Computed values

Calculations on the (110) surface of MoCrAl (space group I4mm) (11.0 Å film) with GGA-PBE (remark: doubtful) yield a N(E) within ~0.2 eV of EF of 0.875 states/eV per atom.

With GGA-PBEsol, we obtain for the (0001) surface of rhombohedral Sb (18.4 Å thick film) (remark: doubtful: the k-mesh, or the interpolation on it, may be too coarse) a N(E) within ~0.2 eV of EF of 0.112 states/eV per atom.

Calculations on the (110) surface of fcc Pt (4.2 Å thick film) with RPBE+SOC yield a N(E) within ~0.2 eV of EF of 1.863 states/eV per atom.

With GGA-PBEsol, we obtain for AuCu3Sn4 (space group #164) a N(E) within ~0.2 eV of EF of 0.321 states/eV per atom, a G_Hill of 38.72 GPa, a Young's modulus (Voigt–Reuss–Hill average) of 101.9 GPa, a c11 of 131.4 GPa, a c12 of 82.66 GPa and a c13 of 56.95 GPa.

Calculations on a sheet of HfSTe (space group P3m1) (5 layers) with LDA+SOC yield a N(E) within ~0.2 eV of EF of 0.245 states/eV per atom.

With GGA-PBE, we obtain for the (110) surface of zinc-blende NNb (6.7 Å thick film) a N(E) within ~0.2 eV of EF of 0.219 states/eV per atom.

Calculations on the (001) surface of rock-salt InN (space group Fm-3m) (13.9 Å film) with PW91 (remark: doubtful) yield a N(E) within ~0.2 eV of EF of 0.053 states/eV per atom.

Calculations on the (100) surface of InBi (space group P4/nmm) (4.9 Å film) with GGA-PBE (remark: doubtful) yield a N(E) within ~0.2 eV of EF of 0.223 states/eV per atom.

Calculations on the (100) surface of Ge2NiRu (space group #4) (14.1 Å thick film) with GGA-PBEsol yield a N(E) within ~0.2 eV of EF of 0.432 states/eV per atom.

Calculations on VIr3 (space group Pm-3m) with GGA-PBE yield a N(E) within ~0.2 eV of EF of 0.540 states/eV per atom and an average Fermi velocity of 4.784 10⁵ m/s.

With DFT-LDA, we obtain for the (100) surface of NiPtSi2 (space group #31) (3.5 Å thick film) a N(E) within ~0.2 eV of EF of 0.640 states/eV per atom.

With GGA-PBE, we obtain for the (001) surface of C54-Si2Ti (6.4 Å thick film) a N(E) within ~0.2 eV of EF of 0.927 states/eV per atom.